{"compound": "tetragonal HgInAlTe4 (mercury indium aluminum telluride)", "space_group": "I-4, No. 82", "method": "hybrid DFT (HSE06)", "heat of formation [eV/atom]": -0.46}
{"compound": "TaNi2Cu", "space_group": "P4/mmm", "method": "hybrid DFT (HSE06)", "near-Fermi-level density of states (DOS, window half-width ≈ 0.2 eV) [states/eV per atom]": 0.655, "mean carrier speed at the Fermi energy [10⁵ m/s]": 3.572}